{"formula": "Mg₃Zr₄N₇", "sg": "I4/mmm", "case": "wavelength: 1064, thickness: 10", "xc": "PBEsol, for the best-conducting or the mean polarisation", "ħω_p of the lowest plasmon (most conductive polarisation or polarisation average) [eV]": 1.42}